* cubic Cu₅₆Si₈N [F4̄3m], spin polarisation off: r2SCAN density 8.43 g/cm³, cohesive energy 4.00 eV/atom, states at Fermi level 0.254 per eV per atom
* Ba3Au8 [Immm]: r2SCAN density 11.21 g/cm³, energy above competing phases 24 meV/atom, cohesive energy 3.72 eV/atom, states at Fermi level 0.27 per eV per atom
* tetragonal K₂GeBr₄Cl₂ [I4/mmm]: r2SCAN+rVV10 density 3.52 g/cm³, energy above competing phases 31 meV/atom, cohesive energy 2.97 eV/atom
* orthorhombic PrNi [Cmcm]: r2SCAN density 7.44 g/cm³, energy above competing phases -12 meV/atom, states at Fermi level 0.77 per eV per atom
* osbornite (TiN): MS2 density 5.45 g/cm³, states at Fermi level 0.40 per eV per atom [observed: density 5.4 g/cm³ (face-centred cubic, 298 K)]
* tetragonal CuZn₂GaTe₄ [I4̄]: r2SCAN+rVV10 density 5.85 g/cm³, cohesive energy 2.99 eV/atom
* Ba7HgAl16O32 [P1]: r2SCAN density 4.23 g/cm³, energy above competing phases 21 meV/atom, cohesive energy 6.11 eV/atom
* Ti3GeN [Cmcm]: r2SCAN density 5.72 g/cm³, energy above competing phases -36 meV/atom, cohesive energy 5.81 eV/atom, states at Fermi level 0.47 per eV per atom
* Ba3Ta4NbO15 [P4/mbm]: r2SCAN density 7.67 g/cm³, energy above competing phases 9 meV/atom, cohesive energy 7.02 eV/atom, states at Fermi level 0.12 per eV per atom
* perovskite BaHfS₃: r2SCAN+rVV10 density 5.62 g/cm³, energy above competing phases -28 meV/atom, cohesive energy 5.79 eV/atom
* monoclinic Ti₃O₄F [C2/m]: r2SCAN density 4.18 g/cm³, energy above competing phases 119 meV/atom, cohesive energy 6.41 eV/atom
* tetragonal Cu₄SiP₈ [I4₁/a]: r2SCAN density 4.16 g/cm³, energy above competing phases 8 meV/atom, cohesive energy 3.82 eV/atom
* hexagonal MnRuGe [P6̄2m]: r2SCAN density 8.78 g/cm³, energy above competing phases -28 meV/atom, cohesive energy 4.79 eV/atom, states at Fermi level 0.33 per eV per atom
* Ti3Co5 [Cmmm], no spin: r2SCAN density 7.63 g/cm³, cohesive energy 4.90 eV/atom, states at Fermi level 0.723 per eV per atom
* alpha-SnS [Pnma]: optB86b-vdW density 5.13 g/cm³, energy above competing phases -121 meV/atom [observed: density 5.22 g/cm³ (orthorhombic, 298 K)]
* trigonal Ni₃AlO₆ [P3̄m1]: r2SCANh density 5.11 g/cm³, energy above competing phases 82 meV/atom